DFT results

compound; symmetry; functional; vibrational free energy (50 K) [meV/atom]; vibrational free energy (100 K) [meV/atom]; vibrational free energy (200 K) [meV/atom]; vibrational free energy (298 K) [meV/atom]; vibrational free energy (600 K) [meV/atom]; vibrational free energy (1000 K) [meV/atom]
CuAsS2; Pnma; r2SCAN+rVV10; 36; 32; 13; -15; -144; -374
rhombohedral MgFeO3; R-3, No. 148; r2SCAN+U; 71; 70; 65; 52; -22; -175